ZrSn4S10 (C2/m, monoclinic)
functional: PET-OMAD-S+D3(BJ) (machine-learned potential)
remark: without LO-TO splitting
maximum zone-center phonon frequency (no LO-TO splitting): 338 cm^-1

LiAgCl2 (I-42d, tetragonal), neutral chlorine-site vacancy, 32 atoms per supercell
functional: vdW-DF-cx
M_tot per cell: 1 μ_B
largest atomic spin magnetic moment: 0.297 μ_B

Y2FeRu3As2P2 (C2, monoclinic)
functional: mBEEF
D(E) averaged from about 0.4 eV below to about 0.4 eV above EF: 0.359 states/eV per atom

Mg2V3O8 (C2/m, monoclinic)
functional: PET-OMat-S (machine-learned potential)
remark: without LO-TO splitting
maximum zone-center phonon frequency (no LO-TO splitting): 670 cm^-1

Ti2Ag (I4/mmm, tetragonal), substitutional antimony impurity at the titanium site, 1 of 18 replaced
functional: DFT-r2SCAN
ΔE_sub: -0.48 eV

Mn3FePdNi5 (Pmm2, orthorhombic)
functional: DFT-r2SCAN
remark: doubtful: it relaxed to a cell whose proportions differ from the given one's by over 8%
net magnetic moment μ: 1.83 μ_B/atom

RuCo4Cu9 (P-6m2), Au substituting for Cu (site 3 of 5), 11.1% Au
functional: DFT-PBEsol
unit cell dimension a: 2.555 Å
unit-cell parameter c: 29.38 Å
average of the 12 shortest interatomic distances from the doping site: 2.704 Å
ΔV_atom/V_atom: 4.921 %

TiPt8 (I4/mmm, tetragonal)
functional: DFT-HSE06
D(E) averaged from about 0.4 eV below to about 0.4 eV above EF: 0.663 states/eV per atom

AcPtI, 2D sheet
functional: revTPSS
CBM depth below vacuum: 4.15 eV

Pd4NiCu3 (P4/mmm, tetragonal), substitutional cobalt impurity at the copper site (site 2 of 3), 1 of 12 replaced
functional: DFT-PBEsol
ΔE_sub: 0.52 eV

LaNiRuGe2 (I-4m2), (100) surface, 6.1 Å film
functional: HISS
workfunction: 3.76 eV

Re4CrSi3 (I4/mcm, tetragonal)
functional: DFT-r2SCAN
D(E) averaged from about 0.4 eV below to about 0.4 eV above EF: 0.746 states/eV per atom

W2CoPt4Cu (Pmmm, orthorhombic), substitutional manganese impurity at the copper site, 1 of 4 replaced
functional: DFT-PBEsol
D(E) averaged from about 0.4 eV below to about 0.4 eV above EF: 1.127 states/eV per atom
largest atomic spin magnetic moment: 1.195 μ_B

NbMo4 (Fmmm)
functional: PET-MAD-S 1.6 (machine-learned potential)
atomic volume: 16.2 A^3/atom

(010) CaWO4 surface (P2/c, monoclinic), film thickness 11.5 Å
functional: DFT-PBEsol
ionisation energy: 7.36 eV

cubic BaSnO3, substitutional zinc impurity at the tin site, 1 of 8 replaced
functional: r2SCAN+D3(BJ)
ΔE_sub: 4.95 eV